DFT results

* O_i point defect near the interface of a-HfO₂ on a-In₃GaZn₂O₈, layer: amorphous HfO₂, distance from interface 1: 5.1 Å, bonded atoms: 2 Hf + 1 O (charge 0), 3 Hf (charge -2): HISS (remark: one site in one model; a metastable level in HSE06; includes a wider rearrangement of the stack; the same calculation in HSE06 missed its lab check) transition level above valence band of amorphous In3GaZn2O8 (0/-1) 1.84 eV, transition level above valence band of amorphous In3GaZn2O8 (-1/-2) 1.35 eV
* nitrogen substituting for oxygen together with added hydrogen near the amorphous Al₂O₃/amorphous In₃GaZn₂O₈ interface, at a depth of 0.1 Å in amorphous In₃GaZn₂O₈ from interface 1: hybrid DFT (HSE06) (remark: one site in one model; a metastable level; the glass itself may hold the carrier; the passivant doesn't stay bonded at the defect; includes a wider rearrangement of the stack; its depth differs with its charge; this method missed its lab check) transition level above valence band of amorphous In3GaZn2O8 (+5/+4) 1.94 eV